Simulation summary

At the LDA level, monoclinic P21/c Hf₀.₅Zr₀.₅O₂ with 3.12% cation-site Be doping and 1.56% of O sites vacant for charge compensation (on a (001) polar-phase template at +2% epitaxial strain, in its own energetically favored orientation, one Zr₁₆Hf₁₅BeO₆₃ quasirandom configuration) (remark: not checked against measurements) shows a total energy relative to the ferroelectric orthorhombic (Pca2_1) film of -76.3 meV per formula unit. At the HSE06 level, the point defect Ca_Sn in tetragonal rutile SnO₂ (lowest-energy configuration for each charge state) (remark: not checked against measurements) shows a (1-/2-) double acceptor level above the valence band of 1.15 eV, a shift per unit pressure of the (-1/-2) defect level measured from the valence band edge, ET − EV of -1 meV/GPa and a ∂(E_CBM − ε(-1/-2))/∂P of 56 meV/GPa. At the r2SCAN level, vacancy-assisted beryllium migration in W₂C (space group P3̄1m, trigonal) (W sublattice, paired with V_W, rich limits at the elemental references or the onset of spontaneous vacancy formation, other compounds not considered) (remark: this method missed its lab check; diffusion in real samples may be far faster) shows an activation energy of diffusion with equilibrium vacancies, W-rich of 3.82 eV and an activation energy of diffusion with equilibrium vacancies, C-rich of 3.77 eV. At the PBEsol level, the band of the antisymmetric C-H stretch of CH3 bonded to O (6 modes per cell) at the reacting site after the step O-H* + Si(nPr)(OMe)3 → O-Si(OMe)3* + C3H8 on SiO₂(101) (α-cristobalite, 4.9 single silanols/nm²) (1.6 nm² surface cell) (remark: the product may have lower forms) shows a mean bond length ⟨r⟩ of the stretching bonds of 1.102 angstrom. According to r2SCAN, an O atom (bonded to 1 In and 3 Ga; 3.37 Å from the defect) at an O vacancy holding one H (charge +1; as H on metal; the missing O was bonded to 3 In and 1 Ga; nearest metals In at 2.0 Å, In at 2.1 Å, Ga at 2.1 Å, In at 2.7 Å and Ga at 3.7 Å) in amorphous indium-gallium oxide (3:1 In:Ga) (remark: not checked against measurements; a learned potential made the glass; without the cell's charged background, about 0.2 eV higher per unit of positive charge; with the core hole its sign may differ) has an O 1s binding energy shift in the initial-state approximation, relative to the O mean in the pristine film of 0.03 eV and an initial-state O 1s core-level binding energy shift relative to the same atom in the defect-free structure of 0.07 eV. At the r²SCAN+rVV10 level, the etch step *Hf + *OH + HF(g) + HF(g) → *Hf-F + HF(g) + H2O(g) (HF turning OH into H2O, with a second HF as the proton's relay) on amorphous HfO2 with 6.7 OH per nm² (1.19 nm² cell) (remark: one patch of a glass that a learned potential made) shows a zero-point correction to the joint adsorption energy of both molecules before they react of 0.16 eV and a difference in zero-point vibrational energy between the separated products and the separated reactants of 0.01 eV. At the level of a mean-field microkinetic model on optB88-vdW//rev-vdW-DF2 (worse than guessing on published processes), thermal ALD of Ir on Ir(111) using Ir(hfac)(CO)₂ followed by N₂H₄ (doses: 10 Pa for 2 s then 100 Pa for 10 s, with 5 s purges, hfac: hexafluoroacetylacetonate) (remark: this model missed its lab check; the model has no sink for the precursor's carbon, so any that stays limits growth; no sign that the precursor is stable) shows an upper temperature limit of the ALD window (scanned from 50 to 400 °C) of 400 °C. At the PBEsol on HSE06 geometries level, the (N_O–N_O) defect complex in anatase TiO₂ (space group I4₁/amd, tetragonal) (charge +1, spin 1/2, about Cs symmetry, nucleus: O with 3 Ti at 1.84 to 1.95 Å, 2.63 Å from the atom with the most spin) (remark: this charge is never the stable one) shows an isotropic ¹⁷O hyperfine constant A_iso of 0.27 MHz, an anisotropic part b of the ¹⁷O hyperfine interaction (A∥ = a_iso + 2b) of -1.20 MHz, a ¹⁷O quadrupole coupling constant of -0.78 MHz and a Voronoi spin population of the atom of 0.008 electrons. According to PW6B95-D3(BJ)//ωB97X-D3(BJ) (ωB97X-V for some structures), the product complex of the gas-phase abstraction Ru(chd)(CO)3 + O → Ru(cyclo[CH2CHCHCHCHCH])(CO)3 + OH (triplet; chd: 1,3-cyclohexadiene) (remark: not checked against measurements) has a H − H(separated reactants) at 298 K of -232.2 kJ mol⁻¹. At the HSE06 level, the point defect Gd_Be in alpha-BeO (remark: the carriers may be the host's own; this method missed its lab check) shows a highest stable charge state of 1 e. According to r²SCAN+rVV10, an N atom (bonded to 2 C and Ta, and to Si of the surface; N-C 1.49 to 1.50 Å, N-Ta 2.25 Å, N-surface Si 1.87 Å) of intact adsorbed Ta(NMe2)5 on bare β-Si3N4(0001) (coverage 0.67 per nm²) (remark: the surface is metastable, as it has a lower form; at best metastable, as a reacted form is lower) has a height above the topmost non-hydrogen atom of the adsorbate-free surface of 1.5 angstrom. At the rev-vdW-DF2 level, the reaction MoCp(CO)2(NO)(g) + 4 H2(g) → Mo(s) + HCN(g) + 3 CO(g) + 3 CH4(g) (remark: this method missed its lab check, putting depositions too far uphill) shows a reaction energy (electronic) of -0.31 eV, a free energy of reaction, ΔGr, at 200 °C and a partial pressure of 1 bar for each gas of -1.76 eV, a free energy of reaction, ΔGr, at 300 °C and a partial pressure of 1 bar for each gas of -2.14 eV and a free energy of reaction, ΔGr, at 400 °C and a partial pressure of 1 bar for each gas of -2.49 eV.